Calculated properties

| formula | symmetry | case | theory | remark | result | lab value |
|---|---|---|---|---|---|---|
| AlNi₂Pt₆ | - | (001)-oriented film, ≈8-Å-thick layer with the outermost Pt substituted by Rh, indices in the ordered crystal's lattice basis | DFT (LDA) | - | work function 5.13 eV | - |
| monoclinic ordered MoSe₁.₅Te₀.₅ | C2/m | - | rVV10 | - | mh* (harmonic average over directions) 1.196 mₑ; Voigt–Reuss–Hill shear modulus 28.74 GPa; VRH Young's modulus 71.43 GPa; Poisson's ratio (Voigt–Reuss–Hill average) 0.243 | - |
| tetragonal Pt₄Rh₅Fe(101) slab | P4/mmm | 10.7 Å slab | DFT-PBEsol | not the ground state | work function 4.98 eV | - |
| tetragonal HgMgSi₂P₄ | I4̄ | silver at the magnesium position (Ag_Mg), 1 out of 8 | DFT (r2SCAN) | - | net spin magnetisation per cell 1 μ_B; highest spin magnetic moment among all atomic sites 0.123 μ_B | - |
| VTaNbC3 | I4mm | (110) surface, 8.7 Å film | DFT-PBEsol | - | mean density of states in a window of roughly ±0.2 eV centred on EF 0.484 states/eV per atom | - |
| Ni2Sn | P63/mmc | - | MACE-MPA-0 (machine-learned potential) | - | min. optical phonon freq. at Γ (imag. as negative) 18.99 cm^-1 | - |
| rhombohedral Co₃Fe | R3̄m | neutral iron-site vacancy (V_Fe), 36 atoms per supercell | BEEF-vdW | - | mean density of states in a window of roughly ±0.4 eV centred on EF 1.080 states/eV per atom; spin polarization P close to the Fermi level -62.78 %; highest spin magnetic moment among all atomic sites 2.533 μ_B | - |
| Cs2SnF6 | P-3m1 | - | TPSS | - | theoretical energy gap 5.70 eV | - |
| orthorhombic Au₂Mg₅Ba(010) slab | Immm | 12.4 Å slab | DFT-PBEsol | - | surface energy 0.75 J m⁻² | - |
| rhombohedral ordered In₀.₅Ga₀.₅P(112̄0) slab | R3̄m | 4.0 Å slab | DFT-PBEsol | - | theoretical minimum direct band gap 0.752 eV | bulk In0.5Ga0.5P (alloy, F-43m): band gap = 1.9 eV (298 K, direct, random alloy (disordered Ga/In)) |
| trigonal In₃Pd₂Ca₃Ge | P31m | - | DFT (r2SCAN) | - | mean density of states in a window of roughly ±0.4 eV centred on EF 0.382 states/eV per atom | - |
| Hf5TiNbN7 | R3m | - | DFT-PBEsol | - | mean density of states in a window of roughly ±0.4 eV centred on EF 0.339 states/eV per atom | - |